| crystal | space group | system | functional | remark | result |
|---|---|---|---|---|---|
| PbMg₂As₂O₈ | #148 | - | TASK | doubtful | hole mass (harmonic mean over directions) 4.365 m_e |
| Al₃N₂As | #36 | +1.5% biaxial strain in the (001) plane | DFT-PBEsol | - | hole mass (harmonic mean over directions) 0.962 m_e; energy relative to the unstrained cell 5.449 meV/atom; mean in-plane stress, positive in tension 4.283 GPa |
| GaAl₄As₂Sb₃ | #119 | -0.5% biaxial strain in the (001) plane | DFT-PBEsol | - | hole mass (harmonic mean over directions) 0.164 m_e; energy relative to the unstrained cell 0.387 meV/atom; mean in-plane stress, positive in tension -0.449 GPa |
| C₂H₄O₂SSe | #7 | -3% uniaxial strain along [010] | rVV10 | doubtful | hole mass (harmonic mean over directions) 1.583 m_e |
| Ba5BiPO2 | Cm | - | DFT-HSE06 | doubtful | hole mass (harmonic mean over directions) 1.086 m_e |
| C₂H₆Hg | #14 | - | rVV10 | doubtful | hole mass (harmonic mean over directions) 2.102 m_e |
| Cs2MgBr2Cl2 | I4/mmm | - | DFT (LDA) | - | hole mass (harmonic mean over directions) 1.500 m_e |
| Zn₂AlNSe₂ | #36 | - | WC | - | hole mass (harmonic mean over directions) 0.396 m_e |
| Pb₄H₆Cl₁₀Si₄ | #2 | - | DFT (LDA) | doubtful | hole mass (harmonic mean over directions) 6.023 m_e |
| cubic strontium titanate | - | - | vdW-DF-C09 | doubtful | hole mass (harmonic mean over directions) 1.108 m_e |
| RbKCu4Cl4I2 | Pm | - | optB88-vdW | doubtful | hole mass (harmonic mean over directions) 3.019 m_e |
| ZnGa₂SeTe₃ | #5 | - | GLLB-SC | doubtful | hole mass (harmonic mean over directions) 0.279 m_e |
| S (sulfur) | #14 | at 4 GPa | r2SCAN+D3(BJ) | - | hole mass (harmonic mean over directions) 1.064 m_e |
| Tl₂MnF₆ | #164 | - | DFT (LDA) | - | hole mass (harmonic mean over directions) 1.494 m_e; largest spin moment on one atom 2.607 μB |
| C₁₄H₈S₆ | #14 | at 4 GPa | r2SCAN+D4 | - | hole mass (harmonic mean over directions) 1.674 m_e |
| SrH₂F₄ | #70 | on the lattice of CaH2F4 | DFT-PBEsol | doubtful | hole mass (harmonic mean over directions) 5.205 m_e |
| C18H14N2S4 | P21/c | -1% biaxial strain in the (100) plane | rVV10 | doubtful | hole mass (harmonic mean over directions) 3.631 m_e |
| Ba₄AsI₅ | #71 | - | DFT-PBEsol | doubtful | hole mass (harmonic mean over directions) 2.233 m_e |
| ordered PbS₀.₇₅Se₀.₂₅ | #38 | - | r2SCAN+rVV10 | doubtful | hole mass (harmonic mean over directions) 0.220 m_e |
| CsPo | #55 | +2% biaxial strain in the (001) plane | optB88-vdW | - | hole mass (harmonic mean over directions) 0.618 m_e |
| Mg₃ZnIn₂P₂N₈ | #1 | - | DFT-PBEsol | doubtful | hole mass (harmonic mean over directions) 1.290 m_e |
| H₂Ca₂O₃ | #164 | +1.6% uniaxial strain along [11-20], other dimensions held | r2SCAN+rVV10 | doubtful | hole mass (harmonic mean over directions) 1.557 m_e |
| ZrTi₂SnS₈ | #156 | - | DFT (LDA) | - | hole mass (harmonic mean over directions) 0.881 m_e |
| Sc₅In₂N₇ | #12 | C2/m order with 38% unlike pairs | r2SCAN+rVV10 | - | hole mass (harmonic mean over directions) 0.890 m_e |
| Mg₂NaAlSe₄ | #121 | - | EV93 | doubtful | hole mass (harmonic mean over directions) 0.689 m_e |
| Al₇PSb₆ | #119 | - | DFT-PBEsol | - | hole mass (harmonic mean over directions) 0.190 m_e |
| In3Ga2As5 | C2 | - | DFT-r2SCAN | - | hole mass (harmonic mean over directions) 0.078 m_e |
| CO₂ (carbon dioxide) | #136 | at 2 GPa | rVV10 | doubtful: two programs disagree under rVV10 | hole mass (harmonic mean over directions) 2.442 m_e |
| K₄Li₂AlGaP₄ | #23 | at 6 GPa | DFT-r2SCAN | - | hole mass (harmonic mean over directions) 0.909 m_e |
| C₁₆H₂₄Br₄CuN₂ | #5 | - | DFT-r2SCAN | doubtful | hole mass (harmonic mean over directions) 5.886 m_e |
| HfZrPdS₆ | #1 | +2% biaxial strain in the (010) plane, other dimensions held | HLE16 | - | hole mass (harmonic mean over directions) 1.003 m_e |
| C₂H₁₂Ga₂N₂ | #14 | +1.5% shear strain between [001] and [010] | rVV10 | doubtful | hole mass (harmonic mean over directions) 3.418 m_e |